α-cristobalite SiO$_{2}$(101) surface with 4.9 single silanols/nm², etch step (*O)2SiF2 + H2(g) → (*O)SiHF2 + *OH (H2 breaking the Si-O back bond; once the site has reacted with 1 HF), periodic slab with a lateral area of 1.63 nm² / HSE06-D3(BJ)//r²SCAN+rVV10 with a CCSD(T) cluster correction (remark: not checked against measurements) / binding energy of the reactant to the surface (negative if bound) -0.10 eV / reaction energy from separated reactants to product 0.98 eV
otherwise Br-covered Si(001)-2×1, reaction B2H6(g) → BH3* + BH3(g) (dissociative adsorption) at the two atoms of one dimer (bare Si and bare Si), 2.36 nm² cell / HSE06-D3(BJ)//r²SCAN+rVV10 with a CCSD(T) cluster correction (remark: not checked against measurements) / binding energy before reaction (negative if bound) -0.39 eV / reaction energy ΔE, separated reactants → separated products -0.15 eV